Simulation summary

compound, symmetry, system, theory, remark, result
delafossite CuLaO2, "R-3m, #166", "Nb substitutional on Cu, site fraction 1/8", BLYP, -, net spin moment of the cell 2 μB; largest spin moment on one atom 1.734 μB
monoclinic Ti2ZrPb3O9, "Pm, #6", "N substitutional on O (site 8 of 9), x_N = 5.56%", TPSS, -, net spin moment of the cell 1 μB; largest spin moment on one atom 0.476 μB
benitoite-type BaSi4O9, -, "W substitutional on Si (4-fold site), site fraction 1/8", DFT (r2SCAN), -, net spin moment of the cell 2 μB; largest spin moment on one atom 0.955 μB
rhombohedral CaCsI3, "R-3c, #167", "neutral I self-interstitial, 30-atom supercell", DFT (PBEsol), -, net spin moment of the cell 1 μB
monoclinic AlWO4, "C2/m, #12", "Zn substitutional on Al, x_Zn = 16.7%", r2SCAN+D3(BJ)-ATM, -, net spin moment of the cell 1 μB; largest spin moment on one atom 0.255 μB
trigonal SbTe, "P-3m1, #164", "Pd substitutional on Sb (site 2 of 3), site fraction 1/24", r2SCAN+D3(BJ), "doubtful: the moment doesn't fit the electron count, so bands are partly filled on this k-mesh", net spin moment of the cell 1.222 μB; largest spin moment on one atom 0.452 μB
delafossite ScCuO2, R-3m, "Ag substituting for Sc, 14.3% Ag", v2-sregTM, -, net spin moment of the cell 2 μB; largest spin moment on one atom 0.436 μB
tetragonal Ga2S2Te, "I4_1md, #109", "C substitutional on Ga, site fraction 1/16", DFT (PBEsol), -, net spin moment of the cell 1 μB; largest spin moment on one atom 0.224 μB
rhombohedral IrCa4O6, "R-3c, #167", "Mg substitutional on Ca (6-fold site), site fraction 1/16", DFT (PBEsol), -, net spin moment of the cell 3.986 μB; largest spin moment on one atom 0.576 μB
Al2S3, C2/m, "neutral Al-on-S antisite (site 3 of 3), 60-atom cell", AM05, -, net spin moment of the cell 1.005 μB; largest spin moment on one atom 0.086 μB
melilite-type MgBa2Ge2O7, -, "B substitutional on Ge, site fraction 1/4", DFT (r2SCAN), -, net spin moment of the cell 1 μB; largest spin moment on one atom 0.528 μB
orthorhombic Ga4SrBaO8, "Imm2, #44", "Pb substitutional on Ga, site fraction 1/8", DFT (r2SCAN), -, net spin moment of the cell 1 μB; largest spin moment on one atom 0.222 μB